formula  case  theory  remark  result
amorphous indium gallium oxide with an atomic In:Ga ratio of 1:5  Ga atom (bonded to 4 O; 3.45 Å from the defect) at interstitial H (charge -1; as H on metal; nearest metals In at 1.8 Å, In at 2.0 Å, Ga at 2.8 Å, Ga at 2.8 Å and In at 3.2 Å)  r2SCAN  such values missed their lab check; a learned potential made the glass; usually not the lowest form at this charge; includes a lasting rearrangement of the glass; the sign means little, as η is near 1  quadrupole coupling C_Q of ⁷¹Ga 18.2 MHz; field-gradient asymmetry η 0.98
amorphous phase of In-Ga-Zn-O with 2:3:1 cation stoichiometry  Ga atom (bonded to 4 O at 1.81 to 1.90 Å), sample 7, generated by quenching, no defect introduced  r²SCAN with semicore states  such values missed their lab check; a learned potential made the glass  quadrupole coupling C_Q of ⁷¹Ga -22.8 MHz